First-principles data

formula, symmetry, system, method, surface energy γ [J/m^2]
K2PdO2(010) surface, Immm, d_slab = 7.9 Å, MACE-MPA-0 (machine-learned potential), 0.43
PtAl2, I4/mcm, "(100) surface, 12.2 Å film", MEAM (force field), 0.55